1. V5Pt (space group Cmmm): hybrid DFT (HSE06) lowest optical phonon at the zone centre (negative if imaginary) 140.2 cm⁻¹
2. HfNi4Al3 (space group P4/mmm): MS-B86bl density of states within about 0.2 eV of the Fermi level 0.478 states/eV per atom